Relaxed structures from a DFT study of a free-standing 3.11 nm thick (110) film of CuAl2 (I4/mcm); 29 atomic layers, both faces Al-terminated and cut 1.35 Å above the next Al layer, with 4.9 F atoms/nm² adsorbed in an ordered layer on the top face

They can include metastable forms, forms that only their symmetry keeps from distorting, and reference structures, such as a clean host or a free molecule. Many lattices were held, and may come from another functional.

A film (30 Al, 14 Cu and 1 F atoms), relaxed in PBEsol:
45
Lattice="4.7938 0 0 2.3969 4.2391 0 0 0 44.7" pbc="T T F"
Al 2.386 0.749 7.501
Al 2.392 3.494 7.501
Al 4.787 2.122 8.741
Cu 3.589 0.003 9.649
Cu 1.192 0.001 9.655
Al 2.39 2.121 10.367
Al 4.79 0.776 11.76
Al 4.79 3.466 11.759
Al 2.396 2.12 13.086
Cu 1.198 0.001 13.875
Cu 5.992 4.239 13.875
Al 4.793 2.119 14.648
Al 2.397 0.769 15.999
Al 2.399 3.468 15.998
Al 4.795 2.116 17.345
Cu 3.596 4.235 18.119
Cu 5.994 4.236 18.118
Al 2.398 2.116 18.896
Al 4.796 0.765 20.245
Al 4.794 3.463 20.244
Al 2.399 2.112 21.596
Cu 3.598 4.232 22.371
Cu 5.995 4.23 22.371
Al 4.796 2.111 23.149
Al 2.407 0.758 24.498
Al 2.412 3.461 24.497
Al 4.819 2.107 25.841
Cu 3.62 4.224 26.622
Cu 6.017 4.229 26.627
Al 2.421 2.106 27.391
Al 4.839 0.756 28.746
Al 4.831 3.451 28.744
Al 2.457 2.102 30.094
Cu 3.655 4.224 30.863
Cu 6.052 4.219 30.873
Al 4.853 2.102 31.633
Al 2.46 0.752 32.983
Al 2.489 3.449 32.982
Al 4.885 2.1 34.303
Cu 3.685 4.218 35.134
Cu 6.082 4.22 35.106
Al 2.488 2.099 35.812
Al 4.847 0.792 37.219
Al 4.922 3.406 37.219
F 3.682 4.214 38.365

A film (30 Al, 14 Cu and 1 F atoms), relaxed in PBEsol:
45
Lattice="4.7938 0 0 2.3969 4.2391 0 0 0 44.7" pbc="T T F"
Al 2.401 0.753 7.497
Al 2.4 3.494 7.496
Al 4.797 2.124 8.745
Cu 1.201 0.004 9.646
Cu 3.598 0.003 9.647
Al 2.401 2.123 10.362
Al 4.793 0.778 11.752
Al 4.794 3.468 11.752
Al 2.392 2.124 13.081
Cu 1.194 0.004 13.864
Cu 3.591 0.005 13.864
Al 4.79 2.124 14.638
Al 2.389 0.781 15.987
Al 2.389 3.472 15.988
Al 4.783 2.129 17.331
Cu 1.189 0.01 18.106
Cu 3.584 0.01 18.107
Al 2.386 2.13 18.878
Al 4.782 0.784 20.232
Al 4.783 3.481 20.232
Al 2.387 2.134 21.575
Cu 1.188 0.015 22.357
Cu 3.587 0.014 22.358
Al 4.784 2.135 23.134
Al 2.391 0.784 24.484
Al 2.391 3.485 24.483
Al 4.791 2.133 25.83
Cu 1.197 0.012 26.61
Cu 3.592 0.014 26.61
Al 2.395 2.132 27.375
Al 4.797 0.78 28.732
Al 4.795 3.479 28.73
Al 2.404 2.126 30.074
Cu 1.205 0.007 30.853
Cu 3.602 0.006 30.854
Al 4.801 2.125 31.622
Al 2.406 0.759 32.968
Al 2.406 3.483 32.967
Al 4.805 2.119 34.31
Cu 1.21 0 35.104
Cu 6.004 4.237 35.106
Al 2.408 2.118 35.676
Al 4.806 0.46 37.332
Al 4.805 3.772 37.332
F 4.806 2.116 38.103

A film (30 Al, 14 Cu and 1 F atoms), relaxed in PBEsol:
45
Lattice="4.7938 0 0 2.3969 4.2391 0 0 0 44.7" pbc="T T F"
Al 2.402 0.75 7.491
Al 2.405 3.495 7.492
Al 4.799 2.126 8.729
Cu 1.202 0.008 9.644
Cu 3.599 0.004 9.643
Al 2.404 2.126 10.359
Al 4.794 0.775 11.755
Al 4.793 3.465 11.751
Al 2.392 2.119 13.081
Cu 3.59 0 13.869
Cu 3.59 4.237 13.869
Al 4.79 2.119 14.646
Al 2.388 0.773 15.991
Al 2.39 3.473 15.997
Al 4.782 2.132 17.344
Cu 1.186 0.013 18.114
Cu 3.584 0.011 18.115
Al 2.385 2.131 18.894
Al 4.78 0.789 20.237
Al 4.778 3.485 20.239
Al 2.382 2.139 21.592
Cu 1.186 0.018 22.359
Cu 3.583 0.017 22.362
Al 4.78 2.137 23.137
Al 2.387 0.787 24.482
Al 2.392 3.487 24.481
Al 4.793 2.135 25.824
Cu 1.197 0.014 26.602
Cu 3.594 0.015 26.607
Al 2.396 2.134 27.366
Al 4.801 0.785 28.721
Al 4.794 3.479 28.72
Al 2.405 2.129 30.065
Cu 1.207 0.01 30.836
Cu 3.605 0.008 30.846
Al 4.803 2.128 31.604
Al 2.395 0.771 32.956
Al 2.423 3.468 32.952
Al 4.807 2.114 34.274
Cu 3.606 4.233 35.104
Cu 6.004 4.233 35.077
Al 2.41 2.113 35.782
Al 4.768 0.808 37.188
Al 4.843 3.42 37.188
F 3.607 4.233 38.333

A film (30 Al, 14 Cu and 1 F atoms), relaxed in r2SCAN:
45
Lattice="4.7938 0 0 2.3969 4.2391 0 0 0 44.7" pbc="T T F"
Al 2.442 0.714 7.485
Al 2.435 3.441 7.485
Al 4.836 2.077 8.738
Cu 3.637 4.197 9.622
Cu 6.034 4.197 9.628
Al 2.439 2.077 10.33
Al 4.835 0.733 11.73
Al 4.836 3.422 11.73
Al 2.439 2.077 13.055
Cu 3.637 4.197 13.84
Cu 6.034 4.197 13.841
Al 4.836 2.077 14.607
Al 2.439 0.73 15.961
Al 2.438 3.425 15.961
Al 4.836 2.077 17.308
Cu 3.637 4.197 18.079
Cu 6.034 4.197 18.08
Al 2.439 2.077 18.847
Al 4.834 0.728 20.205
Al 4.837 3.427 20.205
Al 2.439 2.077 21.554
Cu 3.637 4.197 22.331
Cu 6.034 4.197 22.331
Al 4.836 2.077 23.109
Al 2.441 0.726 24.459
Al 2.437 3.429 24.459
Al 4.836 2.077 25.81
Cu 3.637 4.197 26.588
Cu 6.034 4.197 26.585
Al 2.439 2.077 27.356
Al 4.833 0.73 28.709
Al 4.838 3.425 28.709
Al 2.439 2.077 30.06
Cu 3.637 4.197 30.837
Cu 6.034 4.197 30.827
Al 4.836 2.077 31.59
Al 2.452 0.723 32.944
Al 2.426 3.431 32.944
Al 4.836 2.077 34.256
Cu 3.637 4.197 35.076
Cu 6.034 4.197 35.087
Al 2.439 2.077 35.716
Al 4.871 0.78 37.168
Al 4.801 3.375 37.168
F 6.034 4.197 38.278
